First-principles data

When an O atom (bonded to 3 Ga; to 3 Ga and 1 Zn without the defect; 2.41 Å from the defect) at interstitial H (charge +1; as a hydroxyl; nearest metals Ga at 2.4 Å, Ga at 2.4 Å, Zn at 2.4 Å, Ga at 2.8 Å and Zn at 3.1 Å) in In-Ga-Zn oxide (amorphous, 1:4:1 metal atomic ratio) is calculated with LAK on r2SCAN geometries (remark: such values missed their lab check; a learned potential made the glass), the C_Q(¹⁷O) is 3.81 MHz.
We ran r2SCAN+rVV10 on the polar Pca2₁ phase of Hf0.5Zr0.5O2 doped with N on 3.12% of anion sites and compensated by vacancies on 1.56% of O sites ((111) epitaxial film, biaxial strain of 0%, alloy modelled by one Hf16Zr16O61N2 SQS, spatially uniform switching via a tetragonal structure) and found that its anion switching displacement relative to the cations (mean) is 0.536 Å and its effective charge of an anion over its travel is -1.97 e.
We ran ωB97M-V/SMD//B3LYP-D4 on the reaction of H3O⁺(aq) with the WO3 model cluster WO2(OH)-OWO2OH that hydrolyzes the W–O bond (6 more waters included explicitly, 1 mol dm⁻³ etchant, proceeds by hydrolysis) (remark: this method missed its lab check; the metal has fewer neighbors than in many solids, so may react far more easily than its film; the metal may hold too few waters; ωB97M-V's barriers on metals are below measured ones; forms with a further bridge, which can be much lower, were left out) and found that its gas-phase electronic contribution to ΔG‡ at 25 °C is 71.3 kJ mol⁻¹, its continuum solvation contribution to the Gibbs energy of activation at 25 °C is -22.0 kJ mol⁻¹, its ΔZPVE term in ΔG‡ (25 °C) is 1.5 kJ mol⁻¹, its thermal enthalpy part of the Gibbs energy barrier at 25 °C is -0.7 kJ mol⁻¹ and its −TΔ‡S (25 °C) is -0.9 kJ mol⁻¹.
When NH3-assisted hydrolysis of the Si–Ge bond in the SiGe cluster model Si(GeH3)3-GeH3 in aqueous solution (3 added explicit waters, c(etchant) = 1 mol/L, along the associative path) is calculated with ωB97M-V/C-PCM//B3LYP-D4 (remark: this method missed its lab check; ωB97M-V's barriers for Ge and SiGe are far above those from measured etch rates), the effective activation Gibbs energy at 25 °C (maximum rise above the lowest preceding minimum, reactants included) is 89.9 kJ mol⁻¹ and the log10 k (Eyring, per bond, k in s⁻¹, 25 °C, 1 M etchant) is -3.0.
We ran r2SCAN ΔSCF on a Ga atom (neighbours O at 1.85, 1.87, 1.91, 1.97 and 2.10 Å; nearest metal Zn at 2.71 Å; 2.73 Å from the defect) at interstitial H (charge +1; as a hydroxyl; nearest metals Zn at 2.4 Å, Ga at 2.7 Å, Zn at 2.8 Å, Ga at 2.8 Å and Zn at 2.9 Å) in a-InGaZnO4 at a low density of 5.53 g/cm³ (remark: not checked against measurements; a learned potential made the glass; without the cell's charged background, about 0.2 eV higher per unit of positive charge) and found that its EB(Ga 2p) − ⟨EB(Ga 2p, defect-free film)⟩ is 0.12 eV.
When a single Sb atom adsorbed on clean orthorhombic NiSi(010) (Pnma axes, b shortest) is calculated with transition-state theory on RPBE with r2SCAN+rVV10's prefactor (remark: the same calculation in r2SCAN+rVV10 missed its lab check on barriers; probably depends on the cell's size; the thin slab distorts; the surface is metastable, as it has a lower form), the adatom hop rate per path along the second-easiest diffusion direction at 25 °C is 9.8 s⁻¹, the adatom hop rate per path along the second-easiest diffusion direction at 100 °C is 1900 s⁻¹, the adatom hop rate per path along the second-easiest diffusion direction at 250 °C is 810000 s⁻¹ and the adatom hop rate per path along the second-easiest diffusion direction at 400 °C is 2.3e+07 s⁻¹.
When a near-interfacial silicon vacancy in a SiO2/Si0.75Ge0.25 heterostructure ((001) orientation, Si0.75Ge0.25 strained in plane to match silicon) (depth in Si0.75Ge0.25 = 0.9 Å, relative to interface 1) is calculated with r2SCAN (remark: one site in one model; the defect moves or rebonds away from this site; includes a wider rearrangement of the stack; the same calculation in HSE06 missed its lab check), the ε(0/-1) − E_VBM, Si0.75Ge0.25 is 0.45 eV.
We ran PBE0-D3(BJ)/SMD//B3LYP-D4 on oxidative attack by aqueous Cl2 on the Ge–H bond of the Ge model cluster GeH(GeH3)2-H (oxidation by a one-step mechanism, 1 mol dm⁻³ etchant, 3 explicit water molecules added) (remark: this method missed its lab check; rough, as its top isn't a saddle; ωB97M-V's barriers for Ge and SiGe are far above those from measured etch rates) and found that its effective activation Gibbs energy at 25 °C (maximum rise above the lowest preceding minimum, reactants included) is 24.2 kJ mol⁻¹ and its log10 k (Eyring, per bond, k in s⁻¹, 25 °C, 1 M etchant) is 8.6.
When the etch reaction LaCl3(s) + 2 PF3(g) → LaCl3(PF3)2(g) of LaCl3 bulk phase [P63/m] is calculated with ωB97M-V//r2SCAN+rVV10 (remark: only r2SCAN+rVV10 has a lab check's verdict), the overall reaction energy per atom removed is 3.07 eV.
When a free-standing (112) nanofilm (thickness 0.68 nm) of NbAs [I41md] (thickness: 6 atomic layers, termination: asymmetric (Nb on top), adsorbate: Cl (ordered, top side only), coverage: 3.2 atoms/nm²) is calculated with r2SCAN (remark: not checked against measurements; magnetic here, unlike the bulk, perhaps spuriously), the chlorine adsorption energy ΔE_ads per adatom (referenced to ½ Cl2, negative if favorable, without zero-point correction) is -3.27 eV.
We ran ωB97M-V/SMD//B3LYP-D4 on the third transition state in the aqueous cleavage of the Si-N bond of Si(NH2)3-N(SiH3)2 (a cluster model of silicon nitride) by HF with H3PO4 (3 further explicit waters, etchant at 1 mol/L, its parts already together, associative path; at this point: Si-O forms and H transfer) and found that its Si–N(leaving group) Wiberg bond index is 0.70, its intrinsic atomic orbital partial charge on the central silicon atom is 1.77 e, its leaving N atom charge (IAO) is -1.33 e and its forming-bond Si–O Wiberg index is 0.12.
When an In atom (bonded to 6 O; 3.88 Å from the defect) at an O vacancy (charge 0; the missing O was bonded to 1 In and 2 Ga; nearest metals In at 1.5 Å, Ga at 1.8 Å, Ga at 2.5 Å, Ga at 3.0 Å and Ga at 3.6 Å) in non-crystalline In-Ga oxide of metal composition In:Ga = 1:1 is calculated with HSE06 on r2SCAN geometries (remark: such values missed their lab check, which had only other elements; a learned potential made the glass), the quadrupole coupling constant C_Q of ¹¹⁵In is 244 MHz.
When Ta_3 adsorbed on pristine β-Si3N4(0001) (unreacted with the surface) is calculated with r2SCAN+rVV10 (remark: this method missed its lab check; rests on an intact structure that is metastable against reacting with the surface; the surface is metastable, as it has a lower form), the heaped or upright form energy, taken relative to the flat-lying form is 4.16 eV.
When an isolated Co atom adsorbed on graphene at +1.5% biaxial strain is calculated with r2SCAN+rVV10 (remark: this method missed its lab check on barriers; functionals disagree on its spin), the surface migration energy by the hopping mechanism, easiest direction is 0.111 eV.
When an In atom (bonded to 5 O and 1 H; to 6 O without the defect; 1.96 Å from the defect) at an O vacancy with one H 3.3 Å away (charge -1; as H on metal; the missing O was bonded to 3 In; the metals nearest to the vacant site are In at 1.4 Å, In at 1.9 Å, In at 2.3 Å, In at 3.1 Å and In at 3.8 Å) in In2O3 in the amorphous state is calculated with LAK on r2SCAN geometries (remark: such values missed their lab check, which had only other elements; a learned potential made the glass; metals trap two of the electrons, and in HSE06 such forms are almost never as stable as charge +1), the quadrupole coupling constant C_Q of ¹¹⁵In is 290 MHz.
When wurtzite GaN with Be on 4.17% of the cation sites and Zr on 4.17% of the cation sites (stress-free, one quasi-random Ga44Be2Zr2N48 cell, single domain) is calculated with r2SCAN (remark: not checked against measurements), the elastic stiffness coefficient c11 (Voigt notation) is 345 GPa, the elastic stiffness coefficient c12 (Voigt notation) is 131 GPa, the elastic stiffness coefficient c13 (Voigt notation) is 100 GPa, the elastic stiffness coefficient c33 (Voigt notation) is 373 GPa and the elastic stiffness coefficient c44 (Voigt notation) is 93 GPa.